compound; space group; system; method; result
kesterite SnCu2MgSe4; -; point defect As(Se), 1 of 16 replaced; WC; theoretical electronic gap between occupied and empty levels 0.000 eV
monoclinic CuNiS4; C2/c, #15; -; r2SCAN+rVV10; formation energy from the elements -0.26 eV atom⁻¹
rhombohedral tin sesquioxide (Sn2O3); R-3, #148; 2D sheet, thickness 1 layer; SOGGA; m_e* 0.75 mₑ
Nb3Ir5; Amm2; -; DFT (r2SCAN); "density 16.75 g/cc; mean nearest-neighbor separation 2.727 angstrom; a-axis length 4.524 angstrom; lattice parameter b 5.603 angstrom; unit-cell parameter c 9.697 angstrom; average nearest-neighbor distance around Nb (CN = 12) 2.798 angstrom"
monoclinic Al3Cu7 (100); C2/m, #12; 19.2 Å thick layer; DFT-PBEsol; D(E) averaged from about 0.2 eV below to about 0.2 eV above E_F 0.309 states/eV per atom
trigonal Nb2TaKRb2O9; P3m1, #156; -; hybrid DFT (HSE06); "highest phonon frequency at q = 0 for the cell used in the calculation 894.2 cm⁻¹; ΔH_mix relative to Rb2KNb3O9 (P3m1) and Rb2KTa3O9 (P3m1) 3.528 meV atom⁻¹"
hexagonal Zn5Au; P-62m, #189; point defect Al(Zn) (next to 3 Au and 9 Zn), 3.33% Al doping; DFT-PBEsol; D(E) averaged from about 0.4 eV below to about 0.4 eV above E_F 0.221 states/eV per atom
tetragonal Pd3RhSc4 (110); P4/mmm, #123; 11.3 Å thick layer; DFT (r2SCAN); "mean nearest-neighbor separation 2.745 angstrom; separation of the film's two opposite outermost atomic planes 9.291 angstrom; minimum interatomic distance 2.590 angstrom"